DFT results

With HSE06, we obtain for Al4As3Sb (P3m1) a calculated widest gap near the Fermi level of 1.087 eV and a calculated gap between filled and empty levels of 1.087 eV.
Calculations on orthorhombic Co4FePt5 (No. 47) with EAM (force field) yield a volume of 12.9 Å³ per atom.
Calculations on a neutral Y vacancy (next to 2 Pt and 14 Zn) in Y3Pt2Zn9 (C2/m) (28-atom cell) with PBEsol (remark: doubtful: it relaxed to a cell whose proportions differ from the given one's by over 8%) yield a density of states within about 0.4 eV of the Fermi level of 0.470 states/eV per atom.
With r²SCAN, we obtain for a (10-10)-oriented surface of hexagonal Al3CuHf3Ir2 (No. 189) (12.4 Å film) a mean distance to the nearest neighbour of 2.605 Å, a distance between the film's outermost nuclei of 10.86 Å and a shortest distance between two atoms of 2.499 Å.
Calculations on orthorhombic Al3Cu2 (No. 69) with EAM (force field) yield a volume of 15.0 Å³ per atom.
With LDA, we obtain for CaCu2AlS4 (I-42m) a density of states within about 0.4 eV of the Fermi level of 0.357 states/eV per atom.
With LDA, we obtain for a (010)-oriented surface of monoclinic AgCl7Rb2 (No. 12) (13.7 Å film) an ionization potential of 6.74 eV.
With LDA, we obtain for an As_P center in tetragonal CoIrLaP2 (No. 119) (25% As) a density of states within about 0.4 eV of the Fermi level of 0.707 states/eV per atom.
With r2SCAN+rVV10, we obtain for an Au_Ta center (site 1 of 2) in hexagonal O11SrTa4 (No. 182) (1 in 8) a substitution energy of 12.40 eV.
Calculations on a neutral O interstitial in Sc3Al3WO12 (R3) (38-atom cell, from the pure elements) with r²SCAN yield a formation energy of 2.51 eV.
With r²SCAN, we obtain for a V_N⁰ center (next to 2 Ta) in orthorhombic LaN4Ta2 (No. 63) (42-atom cell) a largest shift of a host atom of 0.239 Å.
Calculations on a Br_I⁰ center in monoclinic Br2CdI2Pb (No. 12) (36-atom cell, from the pure elements) with r2SCAN+D3(BJ) yield a formation energy of -0.37 eV.
Calculations on a (100)-oriented surface of orthorhombic MoO4Ta (No. 65) (10.4 Å film) with HSE06 yield a calculated band gap of 0.00 eV.
Calculations on a Pd_Nb center in ferroelectric lithium metaniobate (No. 161) (1 in 8) with r²SCAN yield a net spin moment of the cell of 1 μB and a largest spin moment on one atom of 0.254 μB.
Calculations on a (001) film of Ir2Ni (about 12 Å thick ({110} on the underlying cubic axes), with Cu for the outermost Ir) with HSE06 yield a calculated band gap of 0.00 eV.
Calculations on a Li_i⁰ center in monoclinic Al2As2In3N3 (No. 8) (30-atom cell, from the pure elements) with PBEsol yield a formation energy of -0.18 eV.
Calculations on a Ta_Hf center in tetragonal Hf2Pd9Sn (No. 123) (1 in 4) with r²SCAN yield a substitution energy of 1.85 eV.
Calculations on SrZn2GeSi (I4mm) with PBEsol yield a formation energy of -0.37 eV per atom.
Calculations on monoclinic Ge3Se4Sn2Te (No. 8) with HISS+SOC yield a calculated smallest direct gap of 0.591 eV.
With SevenNet-0 (machine-learned potential), we obtain for MoRu2Ni2 (I4mm) a shear modulus (Hill average) of 41.56 GPa, a Young's modulus (Hill average) of 119.0 GPa, an elastic constant C11 of 318.6 GPa, an elastic constant C12 of 250.2 GPa, an elastic constant C13 of 290.9 GPa and an elastic constant C33 of 356.2 GPa.
With vdW-DF3-opt2, we obtain for tetragonal BeCd3Te4 (No. 121) (remark: doubtful: it includes the strain energy of another functional's geometry) a formation energy of -0.36 eV per atom.
Calculations on trigonal P2Se6Sn3 (No. 147) with PET-OMAD-S (machine-learned potential) yield a bulk modulus of 37 GPa.
With r2SCAN+SOC, we obtain for monoclinic In8MgSe7 (No. 8) (close pair) (remark: doubtful: it includes the strain energy of another functional's geometry) an interaction energy of the pair (negative for attraction) of -1.332 eV.
Calculations on Ag3O4 (P21/c) with r²SCAN yield a density of states within about 0.4 eV of the Fermi level of 0.414 states/eV per atom.